Computed values

crystal	symmetry	system	measured	method	remark	result
Sr2FePtSn6	Amm2	-	-	DFT (PBEsol)	-	density 7.615 g/cm³; mean distance to the nearest neighbour 2.692 Å; lattice constant a 6.758 Å; lattice constant b 6.728 Å; lattice constant c 10.92 Å; mean distance from Fe to its 5 nearest neighbours 2.493 Å
Zr3TiMo2N6	C2/m	(110) surface, 8.9 Å film	-	DFT (PBEsol)	-	surface energy 1.64 J/m²
AlB$_{7}$N$_{4}$P$_{4}$	Cm	2D sheet, layer number N = 1	-	rVV10	-	formation energy -0.34 eV per atom
Cs2U2O7	C2/m	neutral O vacancy (4-fold site), 33-atom cell, from the pure elements	-	MACE-MPA-0+D3(BJ) (machine-learned potential)	-	formation energy 3.46 eV
HfZr$_{3}$STe$_{7}$	P3m1	Lu-for-Hf substitution, 1 of 4 replaced	-	r²SCAN+D3(BJ)	-	density of states within about 0.4 eV of the Fermi level 0.194 states/eV per atom
(010) CoNiAs surface	Pnma	t$_{film}$ = 7.0 Å	-	DFT (PBEsol)	-	work function 4.72 eV
Zn$_{2}$SeMoO$_{7}$	P2$_{1}$	P-for-O substitution (site 6 of 7), 1 of 28 replaced	-	RS-DDH	-	computed widest gap near the Fermi level 3.108 eV; computed gap between filled and empty levels 3.108 eV; net spin moment of the cell 1 μB; largest spin moment on one atom 0.455 μB
BaSr2RhO5	Immm	(100) surface, 3.8 Å film	-	HSEsol	-	computed band gap 1.48 eV
BaZrO$_{3}$ (barium zirconate)	I4/mcm	C-for-O substitution (6-fold site), x_C = 16.7%	-	DFT (PBEsol)	-	net spin moment of the cell 2 μB; largest spin moment on one atom 0.723 μB
La$_{2}$Pd$_{3}$AgP$_{4}$	C222	Cu-for-Pd substitution (4-fold site), 1 of 9 replaced	-	r2SCAN meta-GGA	-	density of states within about 0.4 eV of the Fermi level 0.310 states/eV per atom
Mg$_{7}$Sn	I4/mmm	Bi-for-Sn substitution, 1 of 9 replaced	-	DFT-LDA	-	density of states within about 0.4 eV of the Fermi level 0.395 states/eV per atom
Cu$_{2}$O (cuprous oxide)	P4$_{3}$2$_{1}$2	(101) slab, t$_{film}$ = 3.5 Å	Cu2O (cuprite, Pn-3m): work function = 4.84 eV (300 K, approximate)	r²SCAN+D3(BJ)-ATM	-	work function 4.92 eV
NpIn$_{3}$	Pm-3m	Y-for-Np substitution, 1 of 8 replaced	-	DFT (PBEsol)	doubtful: the moment doesn't fit the electron count, so bands are partly filled on this k-mesh	computed gap between filled and empty levels 0.000 eV
Hf$_{6}$VZn$_{5}$	Cmmm	-	-	r2SCAN meta-GGA	doubtful	shear modulus (Hill average) 52.80 GPa; Young's modulus (Hill average) 138.6 GPa; Poisson's ratio (Hill average) 0.312; longitudinal speed of sound in a polycrystal 4.149 km/s; transverse speed of sound in a polycrystal 2.168 km/s; elastic Debye temperature 276.3 K
Co$_{2}$PdNi$_{2}$	R3m	-	-	vdW-DF2	-	density of states within about 0.4 eV of the Fermi level 1.257 states/eV per atom; spin polarisation near the Fermi level -63.13 %; largest spin moment on one atom 1.691 μB
Sc$_{2}$Al$_{3}$Ge$_{2}$	-	film, in (100) orientation,, ~10 Å thick, indexed on the ordered crystal's axes, outermost Al replaced by Mg	-	DFT (PBEsol)	-	mean distance to the nearest neighbour 2.649 Å; height between the outermost atoms 8.812 Å; distance from a replaced site to the nearest atom of the rest of the film 2.699 Å
HfAuCuIn	F-43m	-	-	PET-OMAD-S (machine-learned potential)	without LO-TO splitting	highest zone-center phonon 143 cm⁻¹
Sc2Ti2CBi2	-	(001) film, about 15 Å thick (on the ordered crystal's own axes)	-	MS-PBEl	-	density of states within about 0.2 eV of the Fermi level 0.674 states/eV per atom
Hf3Rh2NiInAl2	Cm	neutral Al-on-Rh antisite, 27-atom cell, from the pure elements	-	r2SCAN meta-GGA	-	formation energy 1.55 eV
W$_{2}$Mo$_{2}$Ir$_{3}$Pt	Pmm2	neutral Ir-site vacancy (site 3 of 3), supercell size: 32 atoms	-	HSE06 hybrid DFT	-	density of states within about 0.4 eV of the Fermi level 0.465 states/eV per atom
Al$_{2}$S$_{2}$ClBr	Cm	-	-	rVV10	-	computed widest gap near the Fermi level 3.158 eV; computed gap between filled and empty levels 3.158 eV
YSc$_{4}$In$_{3}$N$_{8}$	Cm	P-for-N substitution (site 7 of 8), 1 of 16 replaced	-	DD-RSH-CAM	-	computed widest gap near the Fermi level 2.145 eV; computed gap between filled and empty levels 2.145 eV
(110) Hf$_{2}$Zn$_{2}$Ga surface	Cmmm	t$_{film}$ = 8.0 Å	-	r²SCAN+rVV10	-	density of states within about 0.2 eV of the Fermi level 0.802 states/eV per atom
Ga$_{2}$Al$_{2}$As$_{3}$Sb	P3m1	neutral As-site vacancy (next to 1 Al and 3 Ga), vs. pure elements, 32 atoms/cell	-	HSE06 hybrid DFT	doubtful: it includes the strain energy of another functional's geometry	formation energy 3.53 eV
NaLaHf$_{2}$O$_{6}$	Imm2	Sb-for-Hf substitution, 1 of 8 replaced	-	DFT-LDA	doubtful	net spin moment of the cell 0.113 μB; largest spin moment on one atom 0.029 μB
Mg$_{3}$Zn$_{8}$Al	R3m	Sn-for-Al substitution, 1 of 4 replaced	-	r²SCAN+SOC	doubtful	density of states within about 0.4 eV of the Fermi level 0.255 states/eV per atom
Nb$_{2}$PtPd$_{9}$	P4/mmm	In-for-Pd substitution (site 3 of 4), 1 of 18 replaced	-	MS2	-	density of states within about 0.4 eV of the Fermi level 0.734 states/eV per atom
Ta3Nb4CN6	I4mm	O substituting for N (site 3 of 6), 16.7% O	-	r2SCAN meta-GGA	-	lattice constant a 3.069 Å; lattice constant c 32.77 Å; mean distance from the doped site to its 6 nearest neighbours 2.396 Å; change in volume per atom 2.077 %
Mo2WPt6Cu3	Cmmm	-	-	DFT (PBEsol)	-	volume 14.1 Å³ per atom
Zr$_{2}$Mn$_{3}$Ge$_{4}$	Fmmm	-	-	MACE-MPA-0 (machine-learned potential)	-	volume 15.9 Å³ per atom
Lu$_{5}$ScSe$_{4}$S$_{4}$	P1	-	-	MACE-MPA-0 (machine-learned potential)	-	formation energy -1.93 eV per atom
Ta$_{3}$Al	Cmcm	-	-	DFT-LDA	-	density of states within about 0.2 eV of the Fermi level 0.527 states/eV per atom